Calculated properties

compound & symmetry & case & functional & remark & result \\
\hline
Hf2ZrNbN4 & P4/mmm & neutral N vacancy (next to 4 Hf and 2 Zr), 32-atom cell & OFR2 & - & average DOS within approximately ±0.4 eV of the Fermi level 0.391 states/eV per atom \\
hexagonal Zn15In & #187 & tin substituting for zinc (site 3 of 5), 1/45 substitution & HSE06 & - & average DOS within approximately ±0.4 eV of the Fermi level 0.202 states/eV per atom \\
orthorhombic TiNi2Cu & #59 & zirconium substituting for titanium, 1/8 substitution & r2SCAN & - & average DOS within approximately ±0.4 eV of the Fermi level 0.527 states/eV per atom \\
rhombohedral Ta2Nb4MoC7 & #166 & boron substituting for carbon (site 2 of 4), 4.76% B doping & r2SCAN & - & average DOS within approximately ±0.4 eV of the Fermi level 0.375 states/eV per atom \\
HfTi4C2N3 & R3m & neutral Ti vacancy (site 4 of 4), 40-atom cell & PBEsol & - & average DOS within approximately ±0.4 eV of the Fermi level 0.288 states/eV per atom \\
ZrIn2Ga & I4/mmm & neutral Ga vacancy, 36-atom cell & r2SCAN & - & average DOS within approximately ±0.4 eV of the Fermi level 0.385 states/eV per atom \\
tetragonal PdNi4AlP & #123 & cobalt substituting for palladium, 1/4 substitution & PBEsol & doubtful: the average over energy may be far from the value at the Fermi level itself, and can even change the other way & average DOS within approximately ±0.4 eV of the Fermi level 0.453 states/eV per atom \\
monoclinic ordered Hf0.5Zr0.5NbSe3Te & #6 & - & LDA & - & average DOS within approximately ±0.4 eV of the Fermi level 0.517 states/eV per atom \\
orthorhombic CaAg2Ge2 & #69 & - & PBEsol+D3(BJ) & - & average DOS within approximately ±0.4 eV of the Fermi level 0.322 states/eV per atom \\
orthorhombic VZn5Pt3 & #44 & - & r2SCAN+rVV10 & - & average DOS within approximately ±0.4 eV of the Fermi level 0.465 states/eV per atom; spin polarization ratio near the Fermi energy 28.17 %; largest atomic spin magnetic moment 1.919 μB \\
monoclinic Nb2WS6 & #12 & - & r2SCAN & - & average DOS within approximately ±0.4 eV of the Fermi level 0.313 states/eV per atom \\
PbO2 & Pnma & Zr substituting for Pb, 1 in 8 & LDA & doubtful: the average over energy may be far from the value at the Fermi level itself, and can even change the other way & average DOS within approximately ±0.4 eV of the Fermi level 0.404 states/eV per atom \\
Fe6AlGe & P-6m2 & - & r2SCAN & - & average DOS within approximately ±0.4 eV of the Fermi level 0.578 states/eV per atom; spin polarization ratio near the Fermi energy -37.29 %; largest atomic spin magnetic moment 2.662 μB \\
tetragonal Nb3Au2 & #139 & iron substituting for gold, 1/10 substitution & HSE06 & - & average DOS within approximately ±0.4 eV of the Fermi level 0.488 states/eV per atom; spin polarization ratio near the Fermi energy -0.31 %; net spin magnetization integrated over the cell 2.629 μB; largest atomic spin magnetic moment 3.083 μB \\
hexagonal VMoN2 & #187 & tantalum substituting for vanadium, 1/9 substitution & r2SCAN & - & average DOS within approximately ±0.4 eV of the Fermi level 0.451 states/eV per atom \\
orthorhombic Zr3SiO & #63 & lead substituting for zirconium (site 2 of 2), 16.7% Pb doping & PBEsol & - & average DOS within approximately ±0.4 eV of the Fermi level 0.535 states/eV per atom \\